Computed values

With RPA@r2SCAN, we obtain for CoGe2 (I4/mcm) an E_f of -0.03 eV per atom. Calculations on trigonal chromium titanium tungsten nitride (CrTiWN3) (P3m1) with r2SCAN+rVV10 yield an E_f of -0.92 eV per atom. With r2SCAN+rVV10+SOC, we obtain for rhombohedral ScSb3Se2Te4 (R3m) (remark: doubtful: it includes the strain energy of another functional's geometry) an E_f of -0.53 eV per atom. With PBEsol, we obtain for trigonal InGaBi2 intermetallic (P3m1) an E_f of 0.07 eV per atom. With PBEsol, we obtain for monoclinic magnesium zirconium titanium nitride (Mg3Zr2TiN6) (C2/m) an E_f of -1.46 eV per atom. Calculations on hexagonal MoPt5 intermetallic (P-62m) with r2SCAN yield an E_f of -0.18 eV per atom. With r2SCAN, we obtain for tetragonal NbCrBa2S4O2 (I4/mmm) (remark: not the ground state) an E_f of -2.04 eV per atom. Calculations on cubic hafnium tantalum phosphide (HfTa3P4) (Pm-3m) with PET-OMAD-S (machine-learned potential) yield an E_f of -0.69 eV per atom.